First-principles data

crystal; space group; system; functional; remark; result
FeAs₄; C222₁, No. 20; N substituting for As, site 8c at 0.22 0.48 0.7; r2SCAN with HSE06 band edges; -; "unpaired electron count at charge +1 1; unpaired electron count at charge 0 0.00; unpaired electron count at charge -1 1"
K₂ThSeS₂; C2/m, No. 12; missing K atom, site 2a at 0 0 0; r2SCAN+rVV10 with HSE06 band edges; further charges may be stable; "unpaired electron count at charge +1 0.00; unpaired electron count at charge 0 1; unpaired electron count at charge -1 0.00"
6H-silicon carbide; P6₃mc, No. 186; Al substituting for Si, site 2a at 0 0 0; r2SCAN with HSE06 band edges; further charges may be stable; "unpaired electron count at charge 0 1; unpaired electron count at charge -1 0.00"
copper indium telluride (CuInTe₂); I4̄2d, No. 122; missing In atom; r2SCAN+rVV10 with HSE06 band edges; further charges may be stable; "unpaired electron count at charge -2 1; unpaired electron count at charge -3 0.00"